First-principles data

Compound	Case	Functional	Remark	Result
amorphous HfO2 with 6.7 × 10¹⁴ F atoms/cm²	reaction HfCl4 → HfCl4* (between the inhibitors) at a full inhibitor layer of aniline (bound by aniline → aniline*; 3.3 per nm²), less one molecule per cell,, A = 1.19 nm² per cell	ωB97M-V//r2SCAN+rVV10	not checked against measurements; one patch of a glass that a learned potential made; the slab has a lower form	ΔE, separated reactants → adsorbed products -2.08 eV
amorphous SiO2 with 4.1 OH/nm²	reaction O-H* + HfCp(NMe2)3 → O-Hf(C5H5)(NMe2)2* + HNMe2 (HfCp(NMe2)3 = (cyclopentadienyl)tris(dimethylamido)hafnium) at a full inhibitor layer of octylphosphonic acid (bound by OctPO3H2 + OH* → PC8H18O3* + H2O; 4.1 per nm²), less one molecule per cell,, A = 1.45 nm² per cell	HSE06-D3(BJ)//r2SCAN+rVV10	not checked against measurements; one patch of a glass that a learned potential made; the reference layer relaxed to a lower form; the slab has a lower form	ΔE, separated reactants → adsorbed products 0.53 eV; reaction energy to the fully separated products, referenced to the separated reactants -0.18 eV